Simulation summary

According to SCAN, orthorhombic As1 P1 Pd2 Sr1 (space group Fmm2) has a DOS within ~0.4 eV of E_F of 0.408 states/eV per atom. According to r²SCAN+rVV10, a neutral Ti vacancy in HfTi2Si3C6 (space group P31m) (36-atom cell) has a total spin moment m_s of the cell of 2 μB and a highest spin moment of any atom of 0.300 μB. At the r²SCAN level, tetragonal Al1 As3 In2 (space group I-4m2) shows a unit-cell edge length a of 4.213 angstrom, a cell length c of 17.89 angstrom, a ρ of 5.036 g cm⁻³, an average nearest-neighbor distance of 2.556 angstrom and a shortest interatomic contact of 2.489 angstrom. According to PW91, monoclinic Hg3 Se8 Zn5 (space group Pm) has a calculated highest occupied to lowest unoccupied eigenvalue gap of 0.027 eV. According to RPBE, orthorhombic Hf1 O9 Sr3 Ti1 Zr1 (space group Amm2) has an electron effective mass m* of 0.79 m_e. According to rVV10, a (110)-oriented surface of orthorhombic Mo1 Si4 Ti1 (space group F222) (6.1 Å thick layer) (remark: doubtful: it includes the strain energy of another functional's geometry) has a surface energy γ of 2.40 J m-2. According to MACE-MPA-0 (machine-learned potential), a (010)-oriented surface of monoclinic Al2 Ge1 O7 Si1 (space group Cm) (3.9 Å thick layer) has a surface energy γ of 2.13 J m-2. According to PBEsol+D3, a neutral gallium antisite on the nitrogen site (site 3 of 4) in trigonal Ga3 N2 P1 (space group P3m1) (36 atoms per supercell, pure elements as reference) (remark: doubtful: it includes the strain energy of another functional's geometry) has an E_f of 4.09 eV.